SevenNet-0 (machine-learned potential) predicts that a neutral Se-on-S antisite (site 1 of 2) in In4TeSe2S (space group P3m1) (48-atom cell, from the pure elements) (remark: doubtful: it includes the strain energy of another functional's geometry) has an E_form of 0.01 eV.
LDA predicts that a neutral vacancy on the Se sublattice in Mo₂S₃Se (space group Pm, No. 6) (36-atom supercell, referenced to the pure elements) (remark: doubtful: it includes the strain energy of another functional's geometry) has an E_form of 2.83 eV.
SevenNet-0 (machine-learned potential) gives a neutral Ge vacancy (site 1 of 2) in GeSi4 (space group Cm) (30-atom cell, Ge-rich) an E_form of 2.27 eV.
PBEsol gives a neutral vacancy on the Ga sublattice in AgCuGa₂O₄ (space group P6̄m2, No. 187) (32-atom supercell, referenced to the pure elements) an E_form of 7.58 eV.
PBEsol gives the neutral H interstitial in Ba₂TiNbO₆ (space group P4/mmm, No. 123) (30-atom supercell, referenced to the pure elements) an E_form of 1.27 eV.
rev-vdW-DF2 predicts that a neutral Te antisite on the Se site (next to 3 W) in WMoSe₂Te₂ (space group P3m1, No. 156) (24-atom supercell, referenced to the pure elements) has an E_form of 0.73 eV.
r²SCAN gives a neutral vacancy on the S sublattice (site 1 of 2) in lithium hydrosulfide (LiHS) (space group Pmc2₁, No. 26) (24-atom supercell, referenced to the pure elements) an E_form of 2.56 eV.
PBE gives a neutral Ge vacancy (next to 1 Ge and 3 Si) in Si3Ge5 (space group P-42m) (under -1% of biaxial strain in the (001) plane, 32-atom cell, Si-rich) an E_form of 3.10 eV.
PET-OMat-S (machine-learned potential) predicts that a neutral H interstitial in Co2HfSi2 (space group I4/mmm) (25-atom cell, from the pure elements) has an E_form of 0.64 eV.
LAK predicts that the neutral O self-interstitial in rutile-type iridium oxide (supercell of 24 atoms, under oxygen-rich conditions) (remark: doubtful: it includes the strain energy of another functional's geometry) has an E_form of 3.83 eV.
rSCAN gives a neutral vacancy on the Al sublattice in Fe₂AlB₂ MAB phase (25-atom supercell, referenced to the pure elements) (remark: doubtful: it includes the strain energy of another functional's geometry) an E_form of 3.02 eV.
rev-vdW-DF2 gives a neutral Se-on-Te antisite (3-fold site) in ZrMoSe2Te2 (space group Pm) (24-atom cell, from the pure elements) an E_form of -0.51 eV.
PET-OMat-S (machine-learned potential) predicts that a neutral vacancy on the Sc sublattice (12-fold site) in Sc₆GaTe₂ (space group P6̄2m, No. 189) (27-atom supercell, referenced to the pure elements) has an E_form of 1.38 eV.
revPBE predicts that a neutral Ru vacancy (site 3 of 4) in TaNb2Ru9 (space group P4/mmm) (24-atom cell, from the pure elements) (remark: doubtful: it includes the strain energy of another functional's geometry) has an E_form of 2.37 eV.
PBE+D3(BJ) gives a neutral vacancy on the Sb sublattice in In₃PAsSb (space group P3m1, No. 156) (24-atom supercell, referenced to the pure elements) (remark: doubtful: it includes the strain energy of another functional's geometry) an E_form of 1.48 eV.
PBE gives a neutral vacancy on the Mo sublattice in WMoN₂ (space group P3m1, No. 156) (biaxially strained by +1% in the (0001) plane, supercell of 36 atoms, pure-element chemical potentials) an E_form of -2.02 eV.
PBEsol predicts that a neutral Ge interstitial in SiGe (space group R3m) (32-atom cell, Ge-rich) (remark: doubtful) has an E_form of 3.12 eV.
RPBE predicts that a neutral vacancy on the W sublattice in tungsten trioxide (WO₃) (space group Cmcm, No. 63) (supercell of 32 atoms, under tungsten-rich conditions) (remark: doubtful: it includes the strain energy of another functional's geometry) has an E_form of 12.70 eV.
MACE-MPA-0 (machine-learned potential) predicts that a neutral vacancy on the Hg sublattice (site 1 of 2) in CdHg₂Zn₃Te₆ (space group P3m1, No. 156) (36-atom supercell, referenced to the pure elements) has an E_form of 0.58 eV.
PBE+D3(BJ) gives a neutral vacancy on the Mo sublattice in molybdenite (molybdenum disulfide) (space group P6₃/mmc, No. 194) (+2.4% biaxial (0001) strain, 24-atom supercell, Mo-rich conditions) an E_form of 6.82 eV.
optB88-vdW gives a neutral Si vacancy (site 2 of 2) in R8 Si (space group R-3) (32-atom cell, from the pure elements) (remark: doubtful: it includes the strain energy of another functional's geometry) an E_form of 2.35 eV.
r²SCAN predicts that a neutral vacancy on the Al sublattice in aluminum nitride (AlN) (supercell of 36 atoms, under nitrogen-rich conditions) (remark: doubtful: it includes the strain energy of another functional's geometry) has an E_form of 6.32 eV.
r2SCAN+rVV10 predicts that a neutral Mg vacancy in MgCdSSe (space group P3m1) (36-atom cell, from the pure elements) (remark: doubtful: it includes the strain energy of another functional's geometry) has an E_form of 5.91 eV.
PET-OMat-S (machine-learned potential) gives a neutral Ge antisite on the Si site (next to 1 Ge and 3 Si) in Si₂GeSn (space group P3m1, No. 156) (36-atom supercell, referenced to the pure elements) an E_form of -0.12 eV.